Computed values

Formula; Space group; System; Method; Remark; Density of states within about 0.2 eV of the Fermi energy [states/eV per atom]
Zn4LaMg2; I4/mmm, no. 139; -; BEEF-vdW; doubtful; 0.444
(010) Sn2Ag4Ba3 surface; C2/m, no. 12; film thickness 7.2 Å; PBEsol; -; 0.672
(110) InZnNiPd surface; F-43m, no. 216; film thickness 8.7 Å; LDA; -; 0.504
(10-10) WTaN surface; P31m, no. 157; film thickness 18.0 Å; PBEsol; -; 0.567